Computed values

## β-Ga2O3, Ce_Ga center, octahedrally coordinated Ga site, q = +1, defect density 1e20 cm⁻³, without phonon-carrier scattering, orientation-averaged
r2SCAN + T-matrix and Boltzmann transport results
remark: this method missed its lab check on dopants that give free carriers; the defect's scattering is probably a little low
lattice thermal conductivity at 300 K (free paths limited by boundaries to 20 nm): 5.11 W/(m K)
lattice thermal conductivity at 300 K (free paths limited by boundaries to 100 nm): 7.49 W/(m K)
lattice thermal conductivity at 300 K (free paths limited by boundaries to 1000 nm): 10.5 W/(m K)

## bixbyite In2O3 [Ia-3], Mo on In's site, C2-symmetric In site, charge +2, 1 unpaired electron, no free-carrier scattering, 1e20 defects/cm³
PBEsol (partly with r2SCAN force constants) + T-matrix and Boltzmann transport results
remark: the same calculation in r2SCAN missed its lab check on dopants that give free carriers; leaves out scattering by the defect's spin or reorientation; the force constants are rough; sensitive to a small gap between the defect's levels
lattice thermal conductivity at 300 K (with only the defect's mass change): 12.8 W/(m K)

## rhombohedral ZnInGaO4 [#160], Sr_Zn center, ordered cell, neutral defect density 1e20 cm⁻³
PBEsol (partly with r2SCAN force constants) + T-matrix and Boltzmann transport results
remark: the same calculation in r2SCAN missed its lab check; the real, disordered material conducts heat much less well
lattice thermal conductivity at 300 K (perpendicular to c): 17.3 W/(m K)
lattice thermal conductivity at 300 K (along c): 11.4 W/(m K)

## 4H-SiC [#186], Ni_Si center, 4H structure, defect on Si_h with net charge -2 and 2 unpaired electrons, carrier scattering not included, 1e20 defects per cm³, mean over crystal directions
PBEsol (partly with r2SCAN force constants) + T-matrix and Boltzmann transport results
remark: the same calculation in r2SCAN missed its lab check on dopants that give free carriers; the defect's scattering is probably a little low; leaves out scattering by the defect's spin or reorientation; from a small supercell, whose images affect the defect strongly; the force constants are rough; sensitive to a small gap between the defect's levels
lattice thermal conductivity at 300 K (with only the defect's force-constant change): 80.3 W/(m K)